DFT results

TiAl3Co4 (space group Im-3m, cubic); AM05 (remark: doubtful: it includes the strain energy of another functional's geometry); mixing energy relative to TiCo and AlCo in the Pm-3m structure: -44.45 meV atom⁻¹